Relaxed structures from a DFT study of In on Al's site at the perfect basal screw dislocation in AlN (P63mc)

They can include metastable forms and reference structures, such as a clean host or a free molecule. Learned potentials proposed many of the starting structures, and made any amorphous part.

The defect in the perfect supercell (Al287InN288, charge +2), relaxed in r2SCAN:
576
Lattice="16.144 -14.9349 0 16.144 14.9349 0 0 0 12.4276" pbc="T T T"
N 17.939 -12.84 0
Al 14.35 -12.461 0
N 14.351 -10.557 0
N 19.75 -10.521 0
Al 12.555 -9.973 0
Al 17.938 -9.974 0
N 12.556 -8.071 0
N 17.938 -8.067 0
N 23.319 -8.071 0
Al 8.971 -7.486 0
Al 14.346 -7.476 0
Al 19.732 -7.483 0
N 8.972 -5.585 0
N 14.35 -5.577 0
N 19.732 -5.58 0
N 25.112 -5.584 0
Al 7.179 -5 0
Al 12.556 -4.994 0
Al 17.938 -4.994 0
Al 23.319 -4.994 0
N 7.18 -3.098 0
N 12.558 -3.093 0
N 17.938 -3.093 0
N 23.317 -3.093 0
N 28.694 -3.097 0
Al 3.626 -2.549 0
Al 8.974 -2.509 0
Al 14.351 -2.506 0
Al 19.731 -2.506 0
Al 25.11 -2.507 0
N 3.783 -0.674 0
N 8.981 -0.607 0
N 14.352 -0.605 0
N 19.731 -0.604 0
N 25.109 -0.606 0
N 30.492 -0.608 0
In 1.796 -0.022 0
Al 7.189 -0.022 0
Al 12.559 -0.018 0
Al 17.938 -0.017 0
Al 23.316 -0.018 0
Al 28.694 -0.02 0
N 7.178 1.882 0
N 12.558 1.884 0
N 17.938 1.884 0
N 23.318 1.884 0
N 28.701 1.883 0
Al 3.618 2.524 0
Al 8.973 2.471 0
Al 14.351 2.471 0
Al 19.731 2.471 0
Al 25.111 2.471 0
N 8.97 4.372 0
N 14.35 4.373 0
N 19.731 4.372 0
N 25.113 4.372 0
Al 7.177 4.963 0
Al 12.556 4.958 0
Al 17.938 4.96 0
Al 23.32 4.958 0
N 12.554 6.858 0
N 17.938 6.861 0
N 23.322 6.858 0
Al 14.347 7.441 0
Al 19.732 7.448 0
Al 8.969 7.45 0
N 14.344 9.34 0
N 19.732 9.353 0
Al 12.552 9.935 0
Al 17.938 9.943 0
N 17.939 11.861 0
Al 14.345 12.419 0
N 15.247 -13.049 1.557
Al 17.026 -12.411 1.578
N 11.659 -10.562 1.553
N 17.031 -10.521 1.569
Al 15.237 -9.957 1.557
Al 20.637 -9.957 1.56
N 9.867 -8.074 1.554
N 15.242 -8.06 1.554
N 20.631 -8.06 1.558
Al 11.659 -7.484 1.554
Al 17.041 -7.482 1.554
Al 22.425 -7.479 1.555
N 6.285 -5.591 1.554
N 11.661 -5.583 1.554
N 17.041 -5.58 1.554
N 22.423 -5.58 1.554
Al 9.868 -4.997 1.554
Al 15.247 -4.994 1.554
Al 20.629 -4.994 1.553
Al 26.008 -4.997 1.554
N 4.498 -3.117 1.567
N 9.869 -3.096 1.554
N 15.248 -3.092 1.554
N 20.627 -3.092 1.554
N 26.005 -3.096 1.554
Al 6.29 -2.512 1.559
Al 11.662 -2.506 1.554
Al 17.041 -2.505 1.554
Al 22.421 -2.506 1.554
Al 27.799 -2.509 1.554
N 6.317 -0.61 1.569
N 11.665 -0.605 1.554
N 17.041 -0.604 1.553
N 22.42 -0.605 1.553
N 27.797 -0.607 1.554
Al 4.535 -0.021 1.572
Al 9.872 -0.019 1.555
Al 15.248 -0.017 1.553
Al 20.627 -0.017 1.553
Al 26.004 -0.018 1.553
Al 31.349 -0.021 1.584
N 4.489 1.885 1.552
N 9.868 1.883 1.554
N 15.248 1.884 1.553
N 20.628 1.884 1.553
N 26.008 1.883 1.553
Al 6.287 2.474 1.556
Al 11.661 2.47 1.554
Al 17.041 2.471 1.553
Al 22.421 2.471 1.554
Al 27.801 2.472 1.553
N 6.282 4.375 1.555
N 11.659 4.371 1.554
N 17.041 4.372 1.553
N 22.422 4.372 1.554
Al 9.866 4.96 1.554
Al 15.247 4.959 1.554
Al 20.629 4.959 1.553
Al 26.009 4.96 1.554
N 9.864 6.861 1.554
N 15.247 6.86 1.554
N 20.63 6.86 1.553
Al 11.658 7.447 1.554
Al 17.041 7.448 1.553
Al 22.425 7.444 1.554
N 11.657 9.348 1.554
N 17.04 9.352 1.553
Al 15.238 9.923 1.554
Al 20.635 9.923 1.56
N 15.228 11.818 1.556
Al 17.022 12.386 1.584
N 0.799 -0.674 1.717
N 17.935 -13.049 3.107
Al 14.343 -12.461 3.111
N 14.347 -10.56 3.109
N 19.731 -10.557 3.106
Al 12.553 -9.973 3.108
Al 17.94 -9.957 3.116
N 12.556 -8.072 3.108
N 17.94 -8.06 3.111
N 23.319 -8.072 3.108
Al 8.97 -7.487 3.107
Al 14.348 -7.479 3.11
Al 19.734 -7.476 3.11
N 8.973 -5.586 3.108
N 14.35 -5.579 3.108
N 19.732 -5.577 3.108
N 25.111 -5.584 3.107
Al 7.179 -5 3.109
Al 12.557 -4.994 3.107
Al 17.937 -4.993 3.107
Al 23.319 -4.994 3.108
N 7.184 -3.1 3.111
N 12.558 -3.094 3.107
N 17.937 -3.092 3.107
N 23.316 -3.094 3.107
N 28.691 -3.1 3.109
Al 3.59 -2.517 3.109
Al 8.976 -2.509 3.109
Al 14.352 -2.506 3.107
Al 19.731 -2.506 3.107
Al 25.11 -2.507 3.107
N 3.588 -0.608 3.104
N 8.984 -0.607 3.112
N 14.353 -0.604 3.107
N 19.731 -0.604 3.107
N 25.108 -0.606 3.107
N 30.459 -0.611 3.127
Al 7.196 -0.018 3.117
Al 12.56 -0.018 3.108
Al 17.938 -0.017 3.107
Al 23.316 -0.018 3.107
Al 28.679 -0.018 3.115
N 7.181 1.884 3.11
N 12.558 1.884 3.107
N 17.938 1.884 3.107
N 23.317 1.884 3.107
N 28.694 1.884 3.109
Al 3.588 2.474 3.106
Al 8.974 2.472 3.109
Al 14.351 2.471 3.107
Al 19.731 2.471 3.107
Al 25.111 2.471 3.107
N 8.971 4.373 3.108
N 14.35 4.372 3.107
N 19.732 4.372 3.107
N 25.113 4.372 3.107
Al 7.178 4.962 3.109
Al 12.556 4.958 3.107
Al 17.938 4.958 3.107
Al 23.319 4.959 3.107
N 12.554 6.859 3.107
N 17.937 6.86 3.107
N 23.321 6.859 3.108
Al 8.969 7.45 3.108
Al 14.348 7.444 3.109
Al 19.733 7.441 3.109
N 14.346 9.343 3.111
N 19.735 9.339 3.111
Al 12.552 9.934 3.108
Al 17.941 9.922 3.113
N 17.945 11.817 3.121
Al 14.339 12.422 3.111
Al 1.787 -0.021 3.151
N 15.246 -13.053 4.661
Al 17.039 -12.46 4.664
N 11.658 -10.562 4.661
N 17.04 -10.559 4.662
Al 15.246 -9.971 4.661
Al 20.63 -9.972 4.661
N 9.866 -8.074 4.661
N 15.247 -8.07 4.661
N 20.629 -8.071 4.661
Al 11.659 -7.485 4.661
Al 17.04 -7.478 4.663
Al 22.423 -7.483 4.661
N 6.281 -5.587 4.661
N 11.661 -5.584 4.661
N 17.041 -5.578 4.661
N 22.421 -5.583 4.66
Al 9.868 -4.997 4.661
Al 15.247 -4.992 4.661
Al 20.629 -4.992 4.661
Al 26.007 -4.997 4.661
N 4.489 -3.098 4.662
N 9.871 -3.096 4.662
N 15.248 -3.092 4.661
N 20.627 -3.092 4.661
N 26.004 -3.097 4.661
Al 6.283 -2.511 4.661
Al 11.663 -2.507 4.661
Al 17.041 -2.505 4.66
Al 22.42 -2.506 4.661
Al 27.796 -2.509 4.662
N 0.891 -0.612 4.687
N 6.283 -0.607 4.662
N 11.666 -0.606 4.662
N 17.042 -0.604 4.66
N 22.419 -0.605 4.66
N 27.788 -0.608 4.665
Al 4.49 -0.021 4.662
Al 9.874 -0.018 4.663
Al 15.249 -0.017 4.66
Al 20.627 -0.017 4.66
Al 26 -0.018 4.663
Al 31.383 -0.023 4.666
N 4.485 1.883 4.659
N 9.869 1.884 4.662
N 15.248 1.884 4.66
N 20.627 1.884 4.66
N 26.005 1.884 4.661
Al 6.28 2.472 4.661
Al 11.662 2.471 4.661
Al 17.041 2.47 4.66
Al 22.421 2.47 4.66
Al 27.798 2.472 4.662
N 6.279 4.373 4.66
N 11.66 4.372 4.661
N 17.041 4.372 4.66
N 22.422 4.371 4.66
Al 9.867 4.96 4.661
Al 15.247 4.957 4.661
Al 20.629 4.957 4.661
Al 26.008 4.96 4.661
N 9.865 6.861 4.661
N 15.246 6.857 4.661
N 20.63 6.857 4.662
Al 11.658 7.447 4.661
Al 17.04 7.442 4.662
Al 22.423 7.447 4.661
N 11.656 9.348 4.661
N 17.038 9.342 4.663
Al 15.245 9.934 4.661
Al 20.631 9.934 4.662
N 15.245 11.836 4.661
Al 17.04 12.421 4.666
N 17.94 -13.049 6.214
Al 14.347 -12.464 6.214
N 14.349 -10.562 6.214
N 19.732 -10.561 6.214
Al 12.555 -9.974 6.214
Al 17.938 -9.971 6.214
N 12.557 -8.073 6.214
N 17.938 -8.07 6.214
N 23.319 -8.073 6.214
Al 8.969 -7.486 6.214
Al 14.35 -7.483 6.214
Al 19.732 -7.482 6.214
N 8.971 -5.586 6.214
N 14.351 -5.582 6.214
N 19.731 -5.581 6.214
N 25.11 -5.585 6.214
Al 7.178 -4.998 6.214
Al 12.558 -4.995 6.214
Al 17.938 -4.992 6.214
Al 23.318 -4.995 6.214
N 7.18 -3.097 6.214
N 12.56 -3.095 6.214
N 17.938 -3.091 6.214
N 23.315 -3.095 6.214
N 28.696 -3.097 6.214
Al 3.589 -2.512 6.214
Al 8.973 -2.508 6.214
Al 14.352 -2.505 6.214
Al 19.731 -2.504 6.214
Al 25.108 -2.508 6.214
N 3.59 -0.607 6.214
N 8.974 -0.606 6.214
N 14.354 -0.604 6.214
N 19.731 -0.603 6.214
N 25.103 -0.606 6.214
N 30.483 -0.609 6.214
Al 1.796 -0.017 6.214
Al 7.18 -0.019 6.214
Al 12.562 -0.017 6.214
Al 17.938 -0.017 6.214
Al 23.313 -0.017 6.214
Al 28.691 -0.02 6.214
N 7.177 1.883 6.214
N 12.559 1.884 6.214
N 17.938 1.884 6.214
N 23.316 1.884 6.214
N 28.697 1.883 6.214
Al 3.589 2.472 6.214
Al 8.971 2.471 6.214
Al 14.352 2.47 6.214
Al 19.731 2.47 6.214
Al 25.109 2.472 6.214
N 8.969 4.372 6.214
N 14.35 4.371 6.214
N 19.732 4.37 6.214
N 25.112 4.372 6.214
Al 7.176 4.961 6.214
Al 12.557 4.959 6.214
Al 17.938 4.957 6.214
Al 23.319 4.959 6.214
N 12.556 6.86 6.214
N 17.939 6.857 6.214
N 23.32 6.86 6.214
Al 8.968 7.449 6.214
Al 14.349 7.447 6.214
Al 19.733 7.445 6.214
N 14.347 9.348 6.214
N 19.733 9.346 6.214
Al 12.553 9.936 6.214
Al 17.938 9.931 6.214
N 17.941 11.831 6.214
Al 14.345 12.425 6.214
N 0.891 -0.612 7.741
N 15.246 -13.053 7.767
Al 17.039 -12.46 7.764
N 11.658 -10.562 7.766
N 17.04 -10.559 7.766
Al 15.246 -9.971 7.767
Al 20.63 -9.972 7.766
N 9.866 -8.074 7.767
N 15.247 -8.07 7.767
N 20.629 -8.071 7.767
Al 11.659 -7.485 7.767
Al 17.04 -7.478 7.765
Al 22.423 -7.483 7.767
N 6.281 -5.587 7.767
N 11.661 -5.584 7.767
N 17.041 -5.578 7.766
N 22.421 -5.582 7.767
Al 9.868 -4.997 7.767
Al 15.247 -4.992 7.766
Al 20.629 -4.992 7.766
Al 26.007 -4.997 7.767
N 4.489 -3.098 7.766
N 9.871 -3.096 7.766
N 15.248 -3.092 7.767
N 20.627 -3.092 7.767
N 26.004 -3.097 7.767
Al 6.283 -2.511 7.766
Al 11.663 -2.507 7.767
Al 17.041 -2.505 7.768
Al 22.42 -2.506 7.767
Al 27.796 -2.509 7.766
N 6.283 -0.607 7.766
N 11.666 -0.606 7.766
N 17.042 -0.604 7.768
N 22.419 -0.605 7.768
N 27.788 -0.608 7.762
Al 4.49 -0.021 7.766
Al 9.874 -0.018 7.764
Al 15.249 -0.017 7.768
Al 20.627 -0.017 7.768
Al 26 -0.018 7.765
Al 31.383 -0.023 7.762
N 4.485 1.883 7.769
N 9.869 1.884 7.766
N 15.248 1.884 7.768
N 20.627 1.884 7.768
N 26.005 1.884 7.767
Al 6.28 2.472 7.767
Al 11.662 2.471 7.767
Al 17.041 2.47 7.768
Al 22.421 2.47 7.768
Al 27.799 2.472 7.766
N 6.279 4.373 7.767
N 11.66 4.372 7.767
N 17.041 4.372 7.768
N 22.422 4.371 7.767
Al 9.867 4.96 7.767
Al 15.247 4.957 7.767
Al 20.629 4.957 7.767
Al 26.008 4.96 7.767
N 9.865 6.861 7.767
N 15.246 6.857 7.766
N 20.63 6.857 7.766
Al 11.658 7.448 7.767
Al 17.04 7.442 7.766
Al 22.423 7.447 7.767
N 11.656 9.348 7.766
N 17.038 9.342 7.765
Al 15.245 9.934 7.767
Al 20.631 9.934 7.766
N 15.245 11.836 7.767
Al 17.04 12.421 7.761
N 17.935 -13.049 9.321
Al 14.343 -12.461 9.317
N 14.347 -10.56 9.319
N 19.731 -10.557 9.322
Al 12.553 -9.973 9.319
Al 17.94 -9.957 9.312
N 12.556 -8.072 9.32
N 17.94 -8.06 9.317
N 23.319 -8.072 9.32
Al 8.97 -7.487 9.32
Al 14.348 -7.479 9.319
Al 19.734 -7.476 9.318
N 8.973 -5.586 9.32
N 14.35 -5.579 9.319
N 19.732 -5.577 9.32
N 25.111 -5.584 9.321
Al 7.179 -5 9.319
Al 12.557 -4.994 9.32
Al 17.937 -4.993 9.321
Al 23.319 -4.994 9.32
N 7.184 -3.1 9.316
N 12.558 -3.094 9.321
N 17.937 -3.092 9.321
N 23.316 -3.094 9.321
N 28.691 -3.1 9.319
Al 3.59 -2.517 9.319
Al 8.976 -2.509 9.319
Al 14.351 -2.506 9.321
Al 19.731 -2.506 9.321
Al 25.11 -2.507 9.32
N 3.588 -0.608 9.324
N 8.984 -0.607 9.316
N 14.353 -0.604 9.321
N 19.731 -0.604 9.321
N 25.108 -0.606 9.321
N 30.459 -0.611 9.3
Al 1.787 -0.021 9.276
Al 7.196 -0.018 9.31
Al 12.56 -0.018 9.32
Al 17.938 -0.017 9.321
Al 23.316 -0.018 9.321
Al 28.679 -0.018 9.312
N 7.181 1.884 9.318
N 12.558 1.884 9.321
N 17.938 1.884 9.321
N 23.317 1.884 9.321
N 28.694 1.884 9.319
Al 3.588 2.474 9.323
Al 8.974 2.472 9.319
Al 14.351 2.471 9.321
Al 19.731 2.471 9.321
Al 25.111 2.471 9.321
N 8.971 4.373 9.32
N 14.35 4.372 9.321
N 19.732 4.372 9.321
N 25.113 4.372 9.321
Al 7.178 4.962 9.319
Al 12.556 4.958 9.321
Al 17.937 4.958 9.321
Al 23.319 4.959 9.32
N 12.554 6.859 9.321
N 17.937 6.86 9.321
N 23.321 6.859 9.32
Al 8.969 7.45 9.32
Al 14.348 7.444 9.319
Al 19.733 7.441 9.319
N 14.345 9.343 9.317
N 19.735 9.339 9.317
Al 12.552 9.934 9.32
Al 17.941 9.922 9.314
N 17.945 11.817 9.307
Al 14.339 12.422 9.317
N 0.799 -0.675 10.71
Al 17.026 -12.411 10.85
Al 31.349 -0.021 10.844
Al 17.022 12.386 10.844
N 15.247 -13.049 10.871
N 11.659 -10.562 10.874
N 17.031 -10.521 10.859
Al 15.237 -9.957 10.871
Al 20.637 -9.957 10.867
N 9.867 -8.074 10.874
N 15.242 -8.06 10.874
N 20.631 -8.06 10.87
Al 11.659 -7.484 10.874
Al 17.041 -7.482 10.874
Al 22.426 -7.479 10.873
N 6.285 -5.591 10.874
N 11.661 -5.583 10.874
N 17.041 -5.58 10.874
N 22.423 -5.58 10.874
Al 9.868 -4.997 10.874
Al 15.247 -4.994 10.874
Al 20.629 -4.994 10.874
Al 26.008 -4.997 10.874
N 4.498 -3.117 10.861
N 9.869 -3.096 10.874
N 15.248 -3.092 10.874
N 20.627 -3.092 10.874
N 26.005 -3.096 10.874
Al 6.29 -2.512 10.869
Al 11.662 -2.506 10.874
Al 17.041 -2.505 10.874
Al 22.421 -2.506 10.874
Al 27.799 -2.509 10.873
N 6.317 -0.61 10.858
N 11.665 -0.605 10.874
N 17.041 -0.604 10.874
N 22.42 -0.605 10.874
N 27.797 -0.607 10.874
Al 4.535 -0.021 10.855
Al 9.872 -0.019 10.873
Al 15.248 -0.017 10.874
Al 20.627 -0.017 10.874
Al 26.004 -0.018 10.874
N 4.489 1.885 10.876
N 9.868 1.883 10.874
N 15.248 1.884 10.874
N 20.628 1.884 10.874
N 26.008 1.883 10.875
Al 6.287 2.474 10.872
Al 11.661 2.47 10.874
Al 17.041 2.471 10.874
Al 22.421 2.471 10.874
Al 27.801 2.472 10.874
N 6.282 4.375 10.873
N 11.659 4.371 10.874
N 17.041 4.372 10.875
N 22.422 4.372 10.874
Al 9.866 4.96 10.874
Al 15.247 4.959 10.874
Al 20.629 4.959 10.875
Al 26.009 4.96 10.874
N 9.865 6.861 10.874
N 15.247 6.86 10.874
N 20.63 6.86 10.875
Al 11.658 7.447 10.874
Al 17.041 7.448 10.875
Al 22.425 7.444 10.874
N 11.657 9.348 10.874
N 17.04 9.352 10.875
Al 15.238 9.923 10.873
Al 20.635 9.923 10.868
N 15.228 11.818 10.872
